DFT results

A Zn atom (neighbours O at 1.93, 1.94, 2.04 and 2.08 Å; nearest metal Zn at 2.90 Å; 2.61 Å from the defect) at interstitial H (charge +1; as a hydroxyl; nearest metals Zn at 2.3 Å, Ga at 2.5 Å, Zn at 2.6 Å, Ga at 2.7 Å and Zn at 3.4 Å) in amorphous InGaZnO4 was studied in LAK ΔSCF on r2SCAN geometries (remark: not checked against measurements; a learned potential made the glass; without the cell's charged background, about 0.2 eV higher per unit of positive charge), where its ΔBE(Zn 2p) relative to the Zn mean in the defect-free film equals 0.43 eV.